r2SCAN gives AgInGa₅ [P4/mmm] an a-axis length of 4.076 Å and a c lattice constant of 8.284 Å. PBEsol gives Pd₄Si [Fdd2] an a-axis length of 9.336 Å, a b lattice parameter of 10.79 Å and a c lattice constant of 5.897 Å. r²SCAN+D3(BJ) gives substitutional Ru on the Mo site (RuMo) in 2H-MoSe₂ [P6₃/mmc] (1 of 8 replaced) an a-axis length of 3.315 Å, a c lattice constant of 12.92 Å, an average distance from the dopant site to its 6 nearest neighbors of 2.498 Å and a relative change in volume per atom of 0.161 %. r2SCAN predicts that VPd₂Ag [P4/mmm] has an a-axis length of 2.770 Å and a c lattice constant of 7.810 Å. r2SCAN gives Pb₇SSe₄Te₂ [Fmm2] (remark: doubtful: the k-mesh, or the interpolation on it, may be too coarse) an a-axis length of 6.206 Å and a b lattice parameter of 6.305 Å. r2SCAN gives a substitutional Pb dopant (PbCr) (14-fold site) in Cr [Pm3̄n] (1 of 32 replaced) an a-axis length of 4.554 Å, an average distance from the dopant site to its 14 nearest neighbors of 2.730 Å and a relative change in volume per atom of 3.032 %. r2SCAN gives substitutional Te on the Sb site (TeSb) in Al₈PAs₆Sb [Pmm2] (1 of 4 replaced) an a-axis length of 8.080 Å, a b lattice parameter of 8.086 Å, a c lattice constant of 5.699 Å, an average distance from the dopant site to its 4 nearest neighbors of 2.688 Å and a relative change in volume per atom of -0.217 %. r2SCAN predicts that Sc₃Ir₂Ni [P3̄m1] has an a-axis length of 4.522 Å and a c lattice constant of 11.05 Å. r2SCAN gives C substituting for P in AgCu2PS4 [Pmn21] (25% C) an a-axis length of 7.551 Å, a b lattice parameter of 6.191 Å, a c lattice constant of 6.142 Å, an average distance from the dopant site to its 4 nearest neighbors of 1.863 Å and a relative change in volume per atom of -2.815 %. r2SCAN predicts that substitutional Ag on the Zn site (AgZn) (next to 3 In and 6 Sc) in ScZnIn [P31m] (1 of 9 replaced) has an a-axis length of 7.670 Å, a c lattice constant of 3.497 Å, an average distance from the dopant site to its 9 nearest neighbors of 2.917 Å and a relative change in volume per atom of 0.610 %. r2SCAN predicts that substitutional Ir on the Rh site (IrRh) in full-Heusler LiRhGa₂ (1 of 8 replaced) has an a-axis length of 6.009 Å, an average distance from the dopant site to its 8 nearest neighbors of 2.612 Å and a relative change in volume per atom of 0.107 %. r2SCAN predicts that substitutional B on the C site (B_C) (next to 3 Ta and 3 V) in TaNbVC₂ [R3m] (1 of 14 replaced) has an a-axis length of 3.097 Å, a c lattice constant of 21.67 Å, an average distance from the dopant site to its 6 nearest neighbors of 2.175 Å and a relative change in volume per atom of 0.401 %.